DFT results

orthorhombic WVO₄ [Immm] / DFT (PBEsol) / energy of formation -2.3 eV/atom
monoclinic MgAlSe₂I [P2/m] / DFT (PBEsol) / energy of formation -0.7 eV/atom
tetragonal ordered In₀.₇₅Ga₀.₂₅S [I422] / PET-OMAD-S (machine-learned potential) / energy of formation -0.4 eV/atom
Mn2SbCl [P4mm] / MACE-MPA-0 (machine-learned potential) (remark: doubtful: it includes the strain energy of another functional's geometry) / energy of formation 0.0 eV/atom